crystal; system; functional; remark; ⁶⁷Zn C_Q [MHz]
InGaZnO4 in the amorphous phase; "Zn atom (bonded to 4 O; 3.61 Å from the defect) at an O vacancy holding one H (charge -1; as H on metal; the missing O was bonded to 2 Ga and 1 Zn; nearest metals Ga at 1.6 Å, Zn at 1.6 Å, Ga at 1.9 Å, Zn at 3.6 Å and Ga at 3.8 Å)"; HSE06 on r2SCAN geometries; "such values missed their lab check; a learned potential made the glass; metals trap two of the electrons, and in HSE06 such forms are almost never as stable as charge +1; includes a lasting rearrangement of the glass"; 17.6